First-principles data

SrSn0.25Ti0.75O3/Ba0.5Pb0.5Zr0.75Ge0.25O3 on KTaO3(001)
functional: a dielectric-dependent hybrid with spin–orbit coupling
remark: this method failed a lab check: barrier for electrons
CBO (Ba0.5Pb0.5Zr0.75Ge0.25O3 − SrSn0.25Ti0.75O3): 1.55 eV

Pb0.5Ca0.5HfO3/BaSnO3 interface, strained to BaSnO3 (001)
functional: a dielectric-dependent hybrid with spin–orbit coupling
remark: this method failed a lab check: barrier for electrons
CBO (BaSnO3 − Pb0.5Ca0.5HfO3): -2.80 eV

β-Ga2O3/β-Al0.75In0.25GaO3 on β-Al0.75In0.5Ga0.75O3(−201)
functional: a dielectric-dependent hybrid with spin–orbit coupling
CBO (β-Al0.75In0.25GaO3 − β-Ga2O3): 0.548 eV
calculated band gap of β-Ga2O3: 4.78 eV
calculated band gap of β-Al0.75In0.25GaO3: 5.30 eV

Ga0.4375In0.5625As/In0.3125Al0.4375Ga0.25As interface, strained to InP (001)
functional: HSE06 with spin–orbit coupling
CBO (In0.3125Al0.4375Ga0.25As − Ga0.4375In0.5625As): 0.486 eV
VBO (Ga0.4375In0.5625As − In0.3125Al0.4375Ga0.25As): 0.188 eV
calculated band gap of Ga0.4375In0.5625As: 0.601 eV
calculated band gap of In0.3125Al0.4375Ga0.25As: 1.27 eV

Zn0.125Cd0.875Te/Zn0.5Mg0.5S0.125Te0.875 on Zn0.25Cd0.75Te(001)
functional: HSE06 with spin–orbit coupling
CBO (Zn0.5Mg0.5S0.125Te0.875 − Zn0.125Cd0.875Te): 0.607 eV
VBO (Zn0.125Cd0.875Te − Zn0.5Mg0.5S0.125Te0.875): 0.261 eV
calculated band gap of Zn0.125Cd0.875Te: 1.30 eV
calculated band gap of Zn0.5Mg0.5S0.125Te0.875: 2.17 eV

Al0.5625In0.4375As/AlAs interface, strained to GaAs (001)
functional: HSE06 with spin–orbit coupling
CBO (AlAs − Al0.5625In0.4375As): -0.0886 eV
VBO (Al0.5625In0.4375As − AlAs): 0.391 eV
calculated band gap of Al0.5625In0.4375As: 1.67 eV
calculated band gap of AlAs: 1.97 eV

Ga0.4375In0.5625P/Ga0.5625In0.4375P interface, strained to GaAs (110)
functional: HSE06 with spin–orbit coupling
CBO (Ga0.5625In0.4375P − Ga0.4375In0.5625P): 0.0551 eV
VBO (Ga0.4375In0.5625P − Ga0.5625In0.4375P): 0.0359 eV
calculated band gap of Ga0.4375In0.5625P: 1.85 eV
calculated band gap of Ga0.5625In0.4375P: 1.94 eV

In0.8125Al0.1875As/In0.6875Ga0.3125As0.5P0.5 on InP(001)
functional: HSE06 with spin–orbit coupling
CBO (In0.6875Ga0.3125As0.5P0.5 − In0.8125Al0.1875As): 0.0397 eV
VBO (In0.8125Al0.1875As − In0.6875Ga0.3125As0.5P0.5): 0.155 eV
calculated band gap of In0.8125Al0.1875As: 0.751 eV
calculated band gap of In0.6875Ga0.3125As0.5P0.5: 0.945 eV

In0.875Ga0.125As0.375P0.625/InP on InP(001)
functional: HSE06 with spin–orbit coupling
CBO (InP − In0.875Ga0.125As0.375P0.625): 0.193 eV
VBO (In0.875Ga0.125As0.375P0.625 − InP): 0.206 eV
calculated band gap of In0.875Ga0.125As0.375P0.625: 0.985 eV
calculated band gap of InP: 1.38 eV

Ge/Al0.6875Ga0.3125P0.625Sb0.375 interface, strained to Ge (110)
functional: HSE06 with spin–orbit coupling
remark: this method failed a lab check: barrier for electrons
CBO (Al0.6875Ga0.3125P0.625Sb0.375 − Ge): -0.00771 eV

GaSb0.375As0.625/GaSb interface, strained to GaAs0.375Sb0.625 (001)
functional: HSE06 with spin–orbit coupling
CBO (GaSb − GaSb0.375As0.625): 0.556 eV
VBO (GaSb0.375As0.625 − GaSb): -0.386 eV
calculated band gap of GaSb0.375As0.625: 0.525 eV
calculated band gap of GaSb: 0.696 eV

Ga0.9375In0.0625Sb/InSb0.25As0.75 interface, strained to InAs (001)
functional: HSE06 with spin–orbit coupling
CBO (InSb0.25As0.75 − Ga0.9375In0.0625Sb): -0.794 eV
VBO (Ga0.9375In0.0625Sb − InSb0.25As0.75): 0.340 eV
calculated band gap of Ga0.9375In0.0625Sb: 0.516 eV
calculated band gap of InSb0.25As0.75: 0.0625 eV

SrSnO3/K0.5Ag0.5Ta0.75Sb0.25O3 on K0.5Ag0.5Ta0.75Sb0.25O3(001)
functional: a dielectric-dependent hybrid with spin–orbit coupling
remark: this method failed a lab check: barrier for electrons
CBO (K0.5Ag0.5Ta0.75Sb0.25O3 − SrSnO3): -0.0639 eV

β-Al0.75In0.25GaO3/β-Al0.25Ga1.75O3 on β-Ga2O3(−201)
functional: a dielectric-dependent hybrid with spin–orbit coupling
CBO (β-Al0.25Ga1.75O3 − β-Al0.75In0.25GaO3): -0.373 eV
calculated band gap of β-Al0.75In0.25GaO3: 5.53 eV
calculated band gap of β-Al0.25Ga1.75O3: 5.25 eV

Zn0.8125Hg0.1875Se/ZnS0.125Se0.75Te0.125 interface, strained to ZnSe (001)
functional: HSE06 with spin–orbit coupling
CBO (ZnS0.125Se0.75Te0.125 − Zn0.8125Hg0.1875Se): 0.483 eV
VBO (Zn0.8125Hg0.1875Se − ZnS0.125Se0.75Te0.125): -0.0340 eV
calculated band gap of Zn0.8125Hg0.1875Se: 1.66 eV
calculated band gap of ZnS0.125Se0.75Te0.125: 2.11 eV

InP/In0.9375Ga0.0625As0.125P0.875 on InP(001)
functional: HSE06 with spin–orbit coupling
CBO (In0.9375Ga0.0625As0.125P0.875 − InP): -0.0539 eV
VBO (InP − In0.9375Ga0.0625As0.125P0.875): -0.0845 eV
calculated band gap of InP: 1.38 eV
calculated band gap of In0.9375Ga0.0625As0.125P0.875: 1.25 eV

Ga0.8125In0.1875Sb/GaSb0.75As0.25 interface, strained to InAs (001)
functional: HSE06 with spin–orbit coupling
CBO (GaSb0.75As0.25 − Ga0.8125In0.1875Sb): -0.196 eV
VBO (Ga0.8125In0.1875Sb − GaSb0.75As0.25): 0.134 eV
calculated band gap of Ga0.8125In0.1875Sb: 0.439 eV
calculated band gap of GaSb0.75As0.25: 0.377 eV

In0.25Ga0.75As0.1875Sb0.8125/Ga0.875Al0.125Sb interface, strained to GaSb (001)
functional: HSE06 with spin–orbit coupling
CBO (Ga0.875Al0.125Sb − In0.25Ga0.75As0.1875Sb0.8125): 0.366 eV
VBO (In0.25Ga0.75As0.1875Sb0.8125 − Ga0.875Al0.125Sb): 0.0151 eV
calculated band gap of In0.25Ga0.75As0.1875Sb0.8125: 0.335 eV
calculated band gap of Ga0.875Al0.125Sb: 0.716 eV

In0.25Ga0.75As/GaAs0.5625Sb0.4375 on GaAs0.5625Sb0.4375(001)
functional: HSE06 with spin–orbit coupling
CBO (GaAs0.5625Sb0.4375 − In0.25Ga0.75As): 0.343 eV
VBO (In0.25Ga0.75As − GaAs0.5625Sb0.4375): -0.274 eV
calculated band gap of In0.25Ga0.75As: 0.689 eV
calculated band gap of GaAs0.5625Sb0.4375: 0.758 eV

In0.1875Al0.75Ga0.0625As/Al0.9375Ga0.0625As0.8125P0.1875 interface, strained to GaAs (001)
functional: HSE06 with spin–orbit coupling
CBO (Al0.9375Ga0.0625As0.8125P0.1875 − In0.1875Al0.75Ga0.0625As): -0.147 eV
VBO (In0.1875Al0.75Ga0.0625As − Al0.9375Ga0.0625As0.8125P0.1875): 0.263 eV
calculated band gap of In0.1875Al0.75Ga0.0625As: 1.84 eV
calculated band gap of Al0.9375Ga0.0625As0.8125P0.1875: 1.96 eV

Ge0.53125Si0.46875/Ge0.9375Si0.0625 interface, strained to Si0.28125Ge0.71875 (001)
functional: HSE06 with spin–orbit coupling
CBO (Ge0.9375Si0.0625 − Ge0.53125Si0.46875): 0.264 eV
VBO (Ge0.53125Si0.46875 − Ge0.9375Si0.0625): -0.345 eV
calculated band gap of Ge0.53125Si0.46875: 0.858 eV
calculated band gap of Ge0.9375Si0.0625: 0.777 eV

GaAs/Ga0.6875In0.3125P interface, strained to Al0.75Ga0.25As (001)
functional: HSE06 with spin–orbit coupling
CBO (Ga0.6875In0.3125P − GaAs): 0.268 eV
VBO (GaAs − Ga0.6875In0.3125P): 0.385 eV
calculated band gap of GaAs: 1.28 eV
calculated band gap of Ga0.6875In0.3125P: 1.93 eV

Mg0.25Cd0.75Te/InSb interface, strained to In0.75Al0.25Sb (110)
functional: HSE06 with spin–orbit coupling
remark: this method failed a lab check: barrier for electrons
CBO (InSb − Mg0.25Cd0.75Te): -0.577 eV

CdTe0.875S0.125/Mg0.0625Cd0.9375Te interface, strained to Mg0.0625Cd0.9375Te (001)
functional: HSE06 with spin–orbit coupling
CBO (Mg0.0625Cd0.9375Te − CdTe0.875S0.125): 0.237 eV
VBO (CdTe0.875S0.125 − Mg0.0625Cd0.9375Te): 0.0239 eV
calculated band gap of CdTe0.875S0.125: 1.10 eV
calculated band gap of Mg0.0625Cd0.9375Te: 1.36 eV

Al0.6875Ga0.3125As/AlAs0.625P0.375 on In0.3125Al0.6875P(110)
functional: HSE06 with spin–orbit coupling
CBO (AlAs0.625P0.375 − Al0.6875Ga0.3125As): -0.222 eV
VBO (Al0.6875Ga0.3125As − AlAs0.625P0.375): 0.428 eV
calculated band gap of Al0.6875Ga0.3125As: 1.82 eV
calculated band gap of AlAs0.625P0.375: 2.03 eV

Cd0.0625Zn0.9375S/Mg0.125Zn0.875S interface, strained to Zn0.375Mg0.625S (110)
functional: HSE06 with spin–orbit coupling
CBO (Mg0.125Zn0.875S − Cd0.0625Zn0.9375S): 0.104 eV
VBO (Cd0.0625Zn0.9375S − Mg0.125Zn0.875S): 0.110 eV
calculated band gap of Cd0.0625Zn0.9375S: 2.92 eV
calculated band gap of Mg0.125Zn0.875S: 3.14 eV

β-Ga2O3/β-Al1.25In0.25Ga0.5O3 interface, strained to β-Al1.25In0.25Ga0.5O3 (001)
functional: a dielectric-dependent hybrid with spin–orbit coupling
CBO (β-Al1.25In0.25Ga0.5O3 − β-Ga2O3): 0.650 eV
calculated band gap of β-Ga2O3: 5.15 eV
calculated band gap of β-Al1.25In0.25Ga0.5O3: 6.00 eV

Ge0.875Si0.125/Ge0.1875Si0.8125 interface, strained to Si (001)
functional: HSE06 with spin–orbit coupling
CBO (Ge0.1875Si0.8125 − Ge0.875Si0.125): -0.274 eV
VBO (Ge0.875Si0.125 − Ge0.1875Si0.8125): 0.720 eV
calculated band gap of Ge0.875Si0.125: 0.534 eV
calculated band gap of Ge0.1875Si0.8125: 0.980 eV

GaSb/In0.25Ga0.75As0.625Sb0.375 interface, strained to GaSb (001)
functional: HSE06 with spin–orbit coupling
CBO (In0.25Ga0.75As0.625Sb0.375 − GaSb): -0.578 eV
VBO (GaSb − In0.25Ga0.75As0.625Sb0.375): 0.130 eV
calculated band gap of GaSb: 0.589 eV
calculated band gap of In0.25Ga0.75As0.625Sb0.375: 0.141 eV

CdSe/Zn0.5625Mg0.4375Se0.3125Te0.6875 interface, strained to ZnTe (110)
functional: HSE06 with spin–orbit coupling
CBO (Zn0.5625Mg0.4375Se0.3125Te0.6875 − CdSe): 1.12 eV
VBO (CdSe − Zn0.5625Mg0.4375Se0.3125Te0.6875): -0.343 eV
calculated band gap of CdSe: 1.38 eV
calculated band gap of Zn0.5625Mg0.4375Se0.3125Te0.6875: 2.16 eV

In0.9375Ga0.0625As/In0.125Ga0.875Sb on GaSb(110)
functional: HSE06 with spin–orbit coupling
CBO (In0.125Ga0.875Sb − In0.9375Ga0.0625As): 0.891 eV
VBO (In0.9375Ga0.0625As − In0.125Ga0.875Sb): -0.635 eV
calculated band gap of In0.9375Ga0.0625As: 0.214 eV
calculated band gap of In0.125Ga0.875Sb: 0.470 eV

InP/Mg0.8125Cd0.1875Se interface, strained to InP (110)
functional: HSE06 with spin–orbit coupling
remark: this method failed a lab check: barrier for electrons
CBO (Mg0.8125Cd0.1875Se − InP): 0.539 eV